Q: What does r²SCAN+U+rVV10 shifted to the HSE06 gap give for SnMn2K3Cl9 [P-3m1]?
A: The refractive index in the long-wavelength limit is 1.82, the ion-clamped dielectric constant is 3.31, the index of refraction n for 589 nm light is 1.87, the double refraction at long wavelengths is 0.028, the birefringence at 589 nm is 0.029 and the constringence is 20.

Q: What does DFT (r2SCAN) give for CrY6O12 [R-3]?
A: The volume per atom is 13.1 Å³/atom.

Q: What does DFT (r2SCAN) give for Au2Pd2Sr3Si4 [Immm]?
A: The Sr 4d PDOS at EF (states/eV/Sr atom) is 0.52, the Pd 4d PDOS at EF (states/eV/Pd atom) is 0.31, the Au 5d PDOS at EF (states/eV/Au atom) is 0.090 and the Si 3p PDOS at EF (states/eV/Si atom) is 0.55.

Q: What does DFT (r2SCAN) give for Li3Y3ZrSe8 [R-3m]?
A: The mean Bader effective charge QB of Li is 0.91 e, the mean Bader effective charge QB of Y is 1.96 e, the mean Bader effective charge QB of Zr is 2.09 e and the mean Bader effective charge QB of Se is -1.34 e.

Task: estimate the DFT (r2SCAN) result for ordered CaNi2Sn0.5Si0.5 [P-3m1].
Answer: volume per atom 18.3 Å³/atom

Q: What does DFT (r2SCAN) give for Zn2Rh4ZrSi [P4/mmm]?
A: The real part of the dielectric function at 633 nm is 12 and the imaginary relative permittivity (2nk) at 633 nm is 21.

Q: What does r²SCAN+U give for Ba2MgMo4O22Se4 [P1]?
A: The volume per atom is 15.2 Å³/atom.

Task: estimate the r²SCAN+U+rVV10 result for MnRbCsCl4 [P21/m].
Answer: ΔHf -2.01 eV/atom